DFT results

[PBEsol] CaCu12 (space group C2/m), neutral missing Cu atom (site 2 of 3), 26-atom supercell, Ca-rich conditions: defect formation enthalpy ΔHf = 0.94 eV
[SevenNet-l3i5 (machine-learned potential)] Ni6GeTe2 (space group I4mm): average volume per atom = 14.6 Å3/atom
[PBEsol] AuSn4Sb2(100) slab (space group C2/m), 5.9 Å thick film (remark: doubtful): work function = 4.31 eV
[HSE06] Ni2ZrGe2(100) slab (space group P4/nmm), 7.6 Å thick film: calculated E_gap = 0.00 eV
[HSE06] Hf2IrCo2, (100)-oriented film, with a thickness of about 10 Å, orientation given in the ordered crystal's own axes: magnetic moment = 0.47 Bohr magnetons per atom
[HSE06+D3] BiSb5Se4S2Te3 (space group P1): average distance d_avg from Sb to the 6 nearest atoms = 2.950 Å
[DD-r2SCANH] discandium trisulfide (Sc2S3) (space group R-3c), substitutional In impurity at the Sc site, 1-in-16 replacement: calculated maximum bandgap in the neighbourhood of the Fermi energy = 2.608 eV, calculated energy gap between occupied and unoccupied states = 2.608 eV [experimental value: undoped Sc2S3 (Fddd): band gap 2.8 eV]
[MS-PBEl] Zr2O2TeS (space group Cm) (remark: doubtful: it includes the strain energy of another functional's geometry): formation energy per atom = -2.14 eV/atom
[PBEsol] Mg2ZnCdS4 (space group Cm): static relative permittivity = 7.9
[r2SCAN] CsCl-type ruthenium monosilicide, substitutional Ca impurity at the Ru site, 1-in-16 replacement: density of states within about 0.4 eV of the Fermi energy = 0.227 states/eV per atom
[vdW-DF2] ScCuIn (space group P-62m): density of states within about 0.2 eV of the Fermi energy = 0.489 states/eV per atom
[HSE06] CsRbSn4Br10 (space group I422): theoretical density = 4.314 g/cm3, nearest-neighbor distance averaged over all atoms = 2.900 Å, a-axis length = 8.548 Å, length of lattice vector c = 15.72 Å, average distance d_avg from Rb to the 10 nearest atoms = 3.757 Å, average distance d_avg from Cs to the 10 nearest atoms = 3.809 Å
[PBEsol] MnAlF5 (space group Cmcm), substitutional Cu impurity at the Mn site, 1-in-6 replacement: net spin magnetisation per cell = 24 μ_B, largest local spin magnetic moment μ_spin = 4.214 μ_B
[N12] CaCu4Zn2 (space group I4/mmm): density of states within about 0.4 eV of the Fermi energy = 0.362 states/eV per atom
[HSE06] nickel (Ni), substitutional Sb impurity, 1-in-27 replacement (remark: doubtful: the cells may be in different spin or electronic states, so their differences needn't come from the stated change): density of states within about 0.4 eV of the Fermi energy = 0.317 states/eV per atom, degree of spin polarisation around EF = -18.82 %, net spin magnetisation per cell = 23.25 μ_B, largest local spin magnetic moment μ_spin = 1.113 μ_B
[MS1] CdPo (space group F-43m), neutral Cd interstitial, 32-atom cell, Cd-rich (remark: doubtful: it includes the strain energy of another functional's geometry): defect formation enthalpy ΔHf = 1.34 eV
[SG4] InAlB4N6 (space group P3m1), substitutional Ga impurity at the Al site, 1-in-4 replacement: calculated energy gap between occupied and unoccupied states = 0.100 eV
[r2SCAN] Mn5Si (space group P-62m), neutral Si-on-Mn antisite (next to 10 Mn and 2 Si), 36-atom cell: density of states within about 0.4 eV of the Fermi energy = 0.935 states/eV per atom
[PBEsol+DMFT] Mo2CrRuN4(10-10) slab (space group P-3m1), 4.9 Å thick film: calculated E_gap = 0.00 eV
[r2SCAN] ordered BaMg0.75Cd0.25 (space group Im-3m): average volume per atom = 40.9 Å3/atom
[optB86b-vdW] MgHg2S3 (space group Imm2) (remark: doubtful: it includes the strain energy of another functional's geometry): formation energy per atom = -0.64 eV/atom
[PBEsol] Y3CBi(10-10) slab (space group P63/mmc), 11.7 Å thick film: surface energy γ = 0.65 J m⁻²
[LDA] Y2RuNi (space group P4/mmm), (110) surface, 9.5 Å film: work function = 3.12 eV
[PET-MAD-S 1.6 (machine-learned potential)] Mg10NiRh7Bi2 (space group I4/mmm), small pair separation: energy change ΔE on forming the pair from isolated defects = 0.066 eV